- isolated system of one neutral chlorine atom and one neutral cobalt atom, lowest electronic state found, relative to the separate atoms: scalar-relativistic PBE0 (remark: not checked against measurements) interatomic potential at 1.8 Å -2.727 eV
- an isolated pair of neutral Sn and Lu atoms, lowest electronic state found, relative to the separate atoms: scalar-relativistic PBE0 (remark: not checked against measurements) interatomic potential at 2.6 Å -1.950 eV
- isolated system of one neutral tellurium atom and one neutral lanthanum atom, lowest electronic state found, relative to the separate atoms: scalar-relativistic PBE0 (remark: not checked against measurements) interatomic potential at 2.4 Å -3.446 eV
- isolated system of one neutral lithium atom and one neutral argon atom, lowest electronic state found, relative to the separate atoms: scalar-relativistic LDA (remark: not checked against measurements) interatomic potential at 3.25 Å -0.023 eV
- isolated system of one neutral fluorine atom and one neutral chromium atom, lowest electronic state found, relative to the separate atoms: scalar-relativistic r2SCAN (remark: not checked against measurements) interatomic potential at 1.5 Å -3.554 eV
- isolated system of one neutral arsenic atom and one neutral cadmium atom, lowest electronic state found, relative to the separate atoms: scalar-relativistic PBE0 (remark: not checked against measurements) interatomic potential at 0.7 Å 754.9 eV, interatomic potential at 0.8 Å 467.1 eV, interatomic potential at 0.9 Å 290.3 eV, interatomic potential at 1 Å 179.3 eV, interatomic potential at 1.1 Å 111.9 eV, interatomic potential at 1.2 Å 70.89 eV
- an isolated pair of neutral B and As atoms, lowest electronic state found, relative to the separate atoms: scalar-relativistic r2SCAN (remark: not checked against measurements) interatomic potential at 0.1 Å 11470.1 eV, interatomic potential at 0.125 Å 7942.0 eV, interatomic potential at 0.15 Å 5734.4 eV, interatomic potential at 0.2 Å 3258.2 eV, interatomic potential at 0.25 Å 2033.2 eV, interatomic potential at 0.3 Å 1369.7 eV
- isolated system of one neutral lutetium atom and one neutral tungsten atom, lowest electronic state found, relative to the separate atoms: scalar-relativistic r2SCAN (remark: not checked against measurements; lacks spin-orbit coupling, which matters here) interatomic potential at 1.8 Å 3.011 eV, interatomic potential at 2 Å -0.263 eV, interatomic potential at 2.2 Å -1.321 eV
- isolated system of one neutral technetium atom and one neutral osmium atom, lowest electronic state found, relative to the separate atoms: scalar-relativistic Hartree-Fock (remark: not checked against measurements; lacks spin-orbit coupling, which matters here) interatomic potential at 1.1 Å 142.0 eV, interatomic potential at 1.2 Å 86.19 eV, interatomic potential at 1.3 Å 52.24 eV, interatomic potential at 1.4 Å 31.76 eV, interatomic potential at 1.5 Å 19.65 eV, interatomic potential at 1.6 Å 12.67 eV
- isolated system of one neutral boron atom and one neutral thallium atom, lowest electronic state found, relative to the separate atoms: scalar-relativistic Hartree-Fock (remark: not checked against measurements; lacks spin-orbit coupling, which matters here) interatomic potential at 1.4 Å 10.64 eV, interatomic potential at 1.5 Å 6.857 eV, interatomic potential at 1.6 Å 4.226 eV, interatomic potential at 1.8 Å 1.206 eV, interatomic potential at 2 Å -0.031 eV
- isolated system of one neutral silicon atom and one neutral osmium atom, lowest electronic state found, relative to the separate atoms: scalar-relativistic MP2 (remark: not checked against measurements; lacks spin-orbit coupling, which matters here) interatomic potential at 1.5 Å 7.593 eV, interatomic potential at 1.6 Å 2.527 eV, interatomic potential at 1.8 Å -2.771 eV, interatomic potential at 2 Å -4.454 eV
- an isolated pair of neutral In and Lu atoms, lowest electronic state found, relative to the separate atoms: scalar-relativistic LDA (remark: not checked against measurements) interatomic potential at 0.9 Å 405.3 eV, interatomic potential at 1 Å 253.1 eV, interatomic potential at 1.1 Å 163.2 eV, interatomic potential at 1.2 Å 107.1 eV, interatomic potential at 1.3 Å 71.08 eV, interatomic potential at 1.4 Å 47.34 eV
- an isolated pair of neutral Be and Mn atoms, lowest electronic state found, relative to the separate atoms: scalar-relativistic PBE0 (remark: not checked against measurements) interatomic potential at 1.4 Å 3.947 eV, interatomic potential at 1.5 Å 2.834 eV, interatomic potential at 1.6 Å 2.064 eV, interatomic potential at 1.8 Å 1.023 eV, interatomic potential at 2 Å 0.323 eV, interatomic potential at 2.2 Å 0.111 eV
- Cu–Cu pair (neutral atoms, isolated), lowest electronic state found, relative to the separate atoms: scalar-relativistic PBE0 (remark: not checked against measurements) interatomic potential at 0.25 Å 8791.1 eV, interatomic potential at 0.3 Å 5703.5 eV, interatomic potential at 0.35 Å 3905.0 eV, interatomic potential at 0.4 Å 2624.8 eV, interatomic potential at 0.45 Å 1799.4 eV, interatomic potential at 0.5 Å 1268.8 eV
- an isolated pair of neutral Ar and Rb atoms, lowest electronic state found, relative to the separate atoms: scalar-relativistic PBE0 (remark: not checked against measurements) interatomic potential at 1.1 Å 96.51 eV, interatomic potential at 1.2 Å 68.75 eV, interatomic potential at 1.3 Å 49.91 eV, interatomic potential at 1.4 Å 36.86 eV, interatomic potential at 1.5 Å 27.05 eV, interatomic potential at 1.6 Å 19.83 eV
- isolated system of one neutral carbon atom and one neutral mercury atom, lowest electronic state found, relative to the separate atoms: scalar-relativistic ωB97M-V (remark: not checked against measurements) interatomic potential at 0.2 Å 7571.6 eV, interatomic potential at 0.25 Å 4687.7 eV, interatomic potential at 0.3 Å 3074.3 eV, interatomic potential at 0.35 Å 2077.8 eV, interatomic potential at 0.4 Å 1450.4 eV, interatomic potential at 0.45 Å 1045.4 eV
- isolated system of one neutral helium atom and one neutral manganese atom, lowest electronic state found, relative to the separate atoms: scalar-relativistic MP2 (remark: not checked against measurements) interatomic potential at 0.25 Å 749.7 eV, interatomic potential at 0.3 Å 493.6 eV, interatomic potential at 0.35 Å 335.3 eV, interatomic potential at 0.4 Å 234.7 eV, interatomic potential at 0.45 Å 169.2 eV, interatomic potential at 0.5 Å 125.2 eV
- isolated system of one neutral sodium atom and one neutral zirconium atom, lowest electronic state found, relative to the separate atoms: scalar-relativistic CCSD(T) (remark: not checked against measurements) interatomic potential at 0.7 Å 297.9 eV, interatomic potential at 0.8 Å 184.2 eV, interatomic potential at 0.9 Å 121.0 eV, interatomic potential at 1 Å 82.73 eV, interatomic potential at 1.1 Å 57.51 eV, interatomic potential at 1.2 Å 40.01 eV
- isolated system of one neutral vanadium atom and one neutral cobalt atom, lowest electronic state found, relative to the separate atoms: scalar-relativistic MP2 (remark: not checked against measurements; less sure, as one determinant describes the pair poorly) interatomic potential at 0.35 Å 2993.1 eV
- isolated system of one neutral helium atom and one neutral rhenium atom, lowest electronic state found, relative to the separate atoms: scalar-relativistic ωB97M-V (remark: not checked against measurements) interatomic potential at 0.35 Å 681.8 eV, interatomic potential at 0.4 Å 482.5 eV, interatomic potential at 0.45 Å 348.2 eV, interatomic potential at 0.5 Å 255.2 eV
- isolated system of one neutral chromium atom and one neutral rhenium atom, lowest electronic state found, relative to the separate atoms: scalar-relativistic LDA (remark: not checked against measurements; lacks spin-orbit coupling, which matters here) interatomic potential at 1.6 Å -1.931 eV, interatomic potential at 1.8 Å -3.775 eV, interatomic potential at 2 Å -3.678 eV
- an isolated pair of neutral W and Au atoms, lowest electronic state found, relative to the separate atoms: scalar-relativistic Hartree-Fock (remark: not checked against measurements; lacks spin-orbit coupling, which matters here) interatomic potential at 1.8 Å 10.06 eV, interatomic potential at 2 Å 3.885 eV, interatomic potential at 2.2 Å 1.058 eV, interatomic potential at 2.4 Å -0.160 eV
- an isolated pair of neutral Ge and Ba atoms, lowest electronic state found, relative to the separate atoms: scalar-relativistic PBE0 (remark: not checked against measurements) interatomic potential at 0.3 Å 10430.1 eV, interatomic potential at 0.35 Å 7072.8 eV, interatomic potential at 0.4 Å 4913.0 eV, interatomic potential at 0.45 Å 3451.4 eV, interatomic potential at 0.5 Å 2505.6 eV, interatomic potential at 0.6 Å 1417.2 eV
- an isolated pair of neutral As and Mo atoms, lowest electronic state found, relative to the separate atoms: scalar-relativistic LDA (remark: not checked against measurements) interatomic potential at 0.3 Å 8723.2 eV, interatomic potential at 0.35 Å 5847.9 eV, interatomic potential at 0.4 Å 4050.4 eV, interatomic potential at 0.45 Å 2923.4 eV, interatomic potential at 0.5 Å 2140.3 eV, interatomic potential at 0.6 Å 1126.0 eV
- isolated system of one neutral chlorine atom and one neutral thallium atom, lowest electronic state found, relative to the separate atoms: scalar-relativistic MP2 (remark: not checked against measurements) interatomic potential at 0.45 Å 2686.4 eV, interatomic potential at 0.5 Å 1957.7 eV, interatomic potential at 0.6 Å 1111.9 eV, interatomic potential at 0.7 Å 661.7 eV, interatomic potential at 0.8 Å 398.9 eV, interatomic potential at 0.9 Å 246.3 eV
- an isolated pair of neutral Ne and V atoms, lowest electronic state found, relative to the separate atoms: scalar-relativistic MP2 (remark: not checked against measurements) interatomic potential at 0.125 Å 11304.2 eV, interatomic potential at 0.15 Å 8220.4 eV, interatomic potential at 0.2 Å 4706.7 eV, interatomic potential at 0.25 Å 2930.9 eV, interatomic potential at 0.3 Å 1962.3 eV, interatomic potential at 0.35 Å 1388.8 eV
- isolated system of one neutral calcium atom and one neutral titanium atom, lowest electronic state found, relative to the separate atoms: scalar-relativistic MP2 (remark: not checked against measurements) interatomic potential at 0.6 Å 536.1 eV, interatomic potential at 0.7 Å 318.6 eV, interatomic potential at 0.8 Å 188.3 eV, interatomic potential at 0.9 Å 119.2 eV, interatomic potential at 1 Å 79.89 eV, interatomic potential at 1.1 Å 52.75 eV
- an isolated pair of neutral B and Pd atoms, lowest electronic state found, relative to the separate atoms: scalar-relativistic r2SCAN (remark: not checked against measurements) interatomic potential at 0.9 Å 50.96 eV, interatomic potential at 1 Å 27.62 eV, interatomic potential at 1.1 Å 14.12 eV, interatomic potential at 1.2 Å 6.148 eV, interatomic potential at 1.3 Å 1.380 eV, interatomic potential at 1.4 Å -1.459 eV
- isolated system of one neutral beryllium atom and one neutral palladium atom, lowest electronic state found, relative to the separate atoms: scalar-relativistic CCSD(T) (remark: not checked against measurements) interatomic potential at 0.4 Å 741.0 eV, interatomic potential at 0.45 Å 533.5 eV, interatomic potential at 0.5 Å 394.4 eV, interatomic potential at 0.6 Å 228.5 eV, interatomic potential at 0.7 Å 137.2 eV, interatomic potential at 0.8 Å 82.87 eV
- an isolated pair of neutral Nb and Ba atoms, lowest electronic state found, relative to the separate atoms: scalar-relativistic LDA (remark: not checked against measurements) interatomic potential at 1.4 Å 50.73 eV, interatomic potential at 1.5 Å 32.59 eV, interatomic potential at 1.6 Å 20.41 eV, interatomic potential at 1.8 Å 6.868 eV, interatomic potential at 2 Å 0.950 eV, interatomic potential at 2.2 Å -1.152 eV
- isolated system of one neutral zirconium atom and one neutral cadmium atom, lowest electronic state found, relative to the separate atoms: scalar-relativistic MP2 (remark: not checked against measurements) interatomic potential at 1 Å 214.8 eV, interatomic potential at 1.1 Å 138.7 eV, interatomic potential at 1.2 Å 91.61 eV, interatomic potential at 1.3 Å 61.48 eV, interatomic potential at 1.4 Å 41.78 eV, interatomic potential at 1.5 Å 28.72 eV
- isolated system of one neutral helium atom and one neutral argon atom, lowest electronic state found, relative to the separate atoms: scalar-relativistic Hartree-Fock (remark: the same calculation in r2SCAN missed its lab check on noble gases' repulsion below 80 eV) interatomic potential at 0.05 Å 7410.8 eV, interatomic potential at 0.07 Å 4744.2 eV, interatomic potential at 0.1 Å 2837.3 eV, interatomic potential at 0.125 Å 2007.3 eV, interatomic potential at 0.15 Å 1493.8 eV, interatomic potential at 0.2 Å 922.4 eV